DFT results

compound  symmetry  system  functional  remark  result
orthorhombic BaSrAg4Ge2Si2  Amm2, no. 38  -  HSE06  -  formation energy from the elements -0.29 eV/atom
trigonal Al3PSb2  P3m1, no. 156  -  HISS+SOC  -  computed band gap 1.14 eV
monoclinic NaLuAs2O7  C2, no. 5  -  PBEsol  -  formation energy from the elements -2.00 eV/atom
tetragonal Rh2PdSb  I4/mmm, no. 139  -  PBEsol  -  elastic-constant Debye temperature T_D 300.5 K
rhombohedral BeCd4S2Se3  R3m, no. 160  -  r2SCAN  -  computed band gap 1.19 eV
cubic FeVF6  Fm-3m, no. 225  keeping the FeNbF6 lattice  LDA+U  doubtful: the cells may be in different spin or electronic states, so their differences needn't come from the stated change  electronic density of states near the Fermi level (within about 0.2 eV) 1.553 states/eV per atom; degree of spin polarisation around E_F 28.50 %
cubic distrontium germanide  Fm-3m, no. 225  -  PBEsol  -  formation energy from the elements -0.52 eV/atom
cubic CsRb2As  Fm-3m, no. 225  -  PBEsol  -  hole conductivity effective mass (directional harmonic mean) 0.752 m0; Voigt–Reuss–Hill shear modulus 7.15 GPa; VRH-averaged elastic modulus E 18.35 GPa; elastic stiffness constant C11 19.20 GPa; elastic stiffness constant C12 11.51 GPa